* TlSbSeTe (Pmm2): rVV10 density of states within about 0.4 eV of the Fermi level 0.505 states/eV per atom
* CuAu-ordered InGaSb2: DFT-LDA formation energy -0.1 eV per atom
* ferruccite (NaBF4) (Cmcm), (001) biaxial strain, ε = +2%: GW (G₀W₀@PBEsol) calculated band gap 12.6 eV
* MnRhCuSn (F-43m), at a pressure of 15 GPa: CHGNet 0.3.0 (machine-learned potential) volume 14 Å³ per atom
* Mg2TiCrO6 (P4/mmm): SevenNet-0 (machine-learned potential) volume 11 Å³ per atom
* Li2V6O13 (C2/m): PBE+U magnetic moment 0.3 μB per atom
* wurtzite ZnSe (P63mc): HSE06@PBE calculated smallest direct gap 2.339 eV; vs experiment: band gap 2.8 eV (wurtzite, 0 K, direct)
* Nb5Ge3 (I4/mcm): DFT-LDA density of states within about 0.4 eV of the Fermi level 0.451 states/eV per atom